DFT results

Q: What does HSE06 give for a Si vacancy with added 3 H near the interface of nitrided SiO2 on 4H-SiC(11-20) (2.2 Å on the 4H-SiC side of interface 1) (remark: one site in one model; shallow levels aren't counted)?
A: The q(EF = E_VBM), 4H-SiC is 1 e and the stable charge state at the CBM of 4H-SiC is -1 e.